crystal, space group, theory, remark, result
La2HfO5, C2/c, DFT (r2SCAN), -, elastic stiffness constant C44 85.0 GPa; elastic stiffness constant C55 62.3 GPa; elastic stiffness constant C66 43.8 GPa; elastic stiffness constant C15 -0.7 GPa; elastic stiffness constant C25 -9.7 GPa; elastic stiffness constant C35 -18.4 GPa
SrSnSi, "C2/m, No. 12", DFT (r2SCAN), -, elastic stiffness constant C46 2.5 GPa
Ba₄CaCu₂O₆(CO₃), "Amm2, No. 38", DFT (r2SCAN), "Its Cu is formally divalent, but has no moment here. Opposed spins weren't tried, and may lie lower and have a far wider gap, so this state and its values may be false", elastic stiffness constant C11 158 GPa; elastic stiffness constant C12 42.6 GPa; elastic stiffness constant C13 39.0 GPa; elastic stiffness constant C22 179 GPa; elastic stiffness constant C23 40.5 GPa; elastic stiffness constant C33 155 GPa
Y₂Fe₂B₂C, "C2/m, No. 12", DFT (r2SCAN), -, elastic stiffness constant C46 8.4 GPa